Calculated properties

Formula  Symmetry  System  observed  Theory  Remark  Result
Pb2FeNbO6  Pmm2  spins alternating (100) planes  -  HSEsol  -  magnetic moment 0.00 μB/atom
orthorhombic InAl2PAs2  Imm2  under biaxial strain of +1.2% in the (010) plane  -  DFT (PBE)  -  longest P–neighbour distance in the first coordination sphere 2.591 Å; strain component in the direction normal to (010) -0.691 %
tetragonal Fe2Co3Ni3  P4mm  -  -  MACE-MPA-0 (machine-learned potential)  -  shear modulus (VRH average) 80.49 GPa; polycrystalline Young's modulus (Hill) 209.8 GPa; elastic stiffness constant C11 232.1 GPa; elastic stiffness constant C12 148.3 GPa; elastic stiffness constant C13 148.0 GPa; elastic stiffness constant C33 251.3 GPa
tetragonal Cu2Mn2AsSb  P4mm  uniaxial strain ε = +2.4% along [001]  -  MACE-MPA-0 (machine-learned potential)  not the ground state  mean atomic volume 16.2 Å³ per atom
orthorhombic HfWO5  Pmn21  -  -  DFT (r2SCAN)  -  heat of formation -2.81 eV per atom
trigonal TiWSi  P3m1  -  -  DFT (r2SCAN)  -  calculated bandgap energy 0.00 eV
Hg2SSe  R-3m  -  -  DFT (PBE)  doubtful  mean atomic volume 23.1 Å³ per atom
rhombohedral ordered Mg0.5Zn0.5O  R3m  under biaxial strain of -1.2% in the (0001) plane  -  DFT (r2SCAN)  -  a-axis length 3.189 Å; cell parameter along the c axis 15.85 Å; density 4.344 g/cc; average nearest-neighbor distance 1.958 Å; d_min(Zn–first shell) 1.964 Å; longest Zn–neighbour distance in the first coordination sphere 1.973 Å
rhombohedral Mg2GeSiO6  R3  -  -  rigid-ion Morse (force field)  -  bulk elastic modulus 194 GPa
B2 LuAu  Pm-3m  +3% biaxial strain in the (001) plane, other dimensions held  -  DFT (r2SCAN)  doubtful  E(ε) − E(0) 23.57 meV atom⁻¹
zinc-blende GaP  F-43m  -  electronic permittivity = 9.11 (cubic), refractive index = 3.37 (sphalerite)  DFT (PBE)  -  one-third of the trace of the high-frequency dielectric tensor 10.65; direction-averaged n(0) 3.264; Δn (n_e − n_o) 0.000
theta-CuGa2  -  -  a = 2.83, c = 5.84 Å (tetragonal, cell with 3 atoms)  DFT-LDA  -  a-axis length 2.789 Å; cell parameter along the c axis 5.663 Å; density 7.652 g/cc; average nearest-neighbor distance 2.487 Å; d_min(Ga–first shell) 2.460 Å; longest Ga–neighbour distance in the first coordination sphere 2.789 Å
Li3BiSe3  R3c  -  -  PET-MAD-S 1.6+D3(BJ) (machine-learned potential)  -  mean atomic volume 22.1 Å³ per atom
monoclinic Nb5O12  C2  +1.6% biaxial strain parallel to (100), zero out-of-plane strain  -  DFT (PBE)  -  average nearest-neighbor distance 1.862 Å; d_min(Nb–first shell) 1.818 Å; longest Nb–neighbour distance in the first coordination sphere 2.247 Å
Ni4GeSi  C2/m  -  -  DFT-LDA  -  DOS near E_F (about ±0.4 eV) 0.546 states/eV per atom
hexagonal HfWN2  P-6m2  under uniaxial strain of -2.4% in the [0001] direction, other dimensions fixed  -  DFT (PBE)  -  DOS near E_F (about ±0.2 eV) 0.367 states/eV per atom; E(ε) − E(0) 9.089 meV atom⁻¹; stress along the uniaxial loading direction (positive for tension) -10.80 GPa